Computed values

DFT-PBE gives monoclinic K5Hg2 [No. 15] (no spin) a density of 2.71 g/cm³, a cohesive energy of 0.83 eV/atom and a states at Fermi level of 0.53 per eV per atom. r2SCAN+rVV10 gives α-lithium aluminate [No. 166] a shear modulus of 119 GPa and a Young's modulus of 286 GPa. DFT-PBE gives CsPtUNSe [P4/nmm] a formation energy of -0.94 eV/atom. DFT-HSE06 gives cotunnite-type strontium hydride [No. 62] a computed band gap of 4.15 eV. DFT-HSE06 predicts that Li2YScSe4 [R-3m] has a computed least direct gap of 3.09 eV, a density of 4.43 g/cm³ and an energy above competing phases of 11 meV/atom. DFT-r2SCAN predicts that trigonal K3TmV2O8 [No. 164] has a density of 3.84 g/cm³ and an energy above competing phases of -35 meV/atom. DFT-PBE predicts that monoclinic RbCr2O4 [No. 11] has a formation energy of -1.93 eV/atom. DFT-r2SCAN predicts that tetragonal RbMn2Bi2 [No. 139] has a largest atomic moment of 4.24 μB, a magnetisation of 0.00 T, a size of the spin polarisation at Fermi level of 0.0 % and a lead of parallel spins over the best other order of -52 meV per magnetic atom. DFT-r2SCAN predicts that cubic ScRu2Al [No. 225] has a volume of 14.7 Å³/atom. DFT-PBE gives rhombohedral Ni2Ga3Sb2 [No. 166] a net magnetic moment of 0.00 μB/atom. DFT-PBE predicts that orthorhombic Nb3Ni2Si3 [No. 63] (no spin) has a volume of 14.1 Å³/atom. r2SCAN+U predicts that Li5V3O8 [C2/m] has a net magnetic moment of 0.00 μB/atom.